Simulation summary

With transition-state theory on r²SCAN+rVV10, we obtain for a single Cu adatom at a close-packed step on Cu(100) with Ag in every other edge site (remark: this method missed its lab check on barriers; the adatom is metastable, as it's lower once it enters or rearranges the surface; the added element's arrangement is assumed; the prefactor is assumed, and may be tenfold off) a step-edge exchange rate per path for adatom descent at 25 °C of 9.5e+07 s⁻¹, a step-edge exchange rate per path for adatom descent at 100 °C of 7.9e+08 s⁻¹, a step-edge exchange rate per path for adatom descent at 250 °C of 8.9e+09 s⁻¹ and a step-edge exchange rate per path for adatom descent at 400 °C of 3.4e+10 s⁻¹.
With transition-state theory on rev-vdW-DF2//r²SCAN+rVV10, we obtain for the reaction O-H* + Ru(EtCp)2 → O-Ru(EtCp)* + EtCpH (Ru(EtCp)2 = bis(ethylcyclopentadienyl)ruthenium) at a full inhibitor layer of (tert-butyl)(dimethylamino)dimethylsilane (bound by SiMe2(tBu)(NMe2) + H* → SiC6H15* + C2H7N; 0.7 per nm²) on methylated a-SiO2 (SiOCH model) with 2.8 Si-CH3 and 1.4 OH per nm² (1.45 nm² cell, gas at 10 Pa) (remark: not checked against measurements; one patch of a glass that a learned potential made; the slab may have a lower form; with estimated vibrations) a log10 of the net rate per site in s⁻¹ at 150 °C, ignoring competing reactions of -24.9, a log10 of the net rate per site in s⁻¹ at 250 °C, ignoring competing reactions of -19.3 and a log10 of the net rate per site in s⁻¹ at 350 °C, ignoring competing reactions of -15.9.